Simulation summary

## triclinic Cu₂NiLa [P1̄]
DFT-r2SCAN results
formation energy: -0.19 eV/atom

## orthorhombic LaPTe [Pnma]
r2SCAN+rVV10 results
formation energy: -1.47 eV/atom

## orthorhombic Co₆CrTi₅ [Cmmm]
DFT-r2SCAN results
formation energy: -0.35 eV/atom

## orthorhombic UPbNa₂F₈ [Pmmm]
r2SCAN+U results
formation energy: -3.32 eV/atom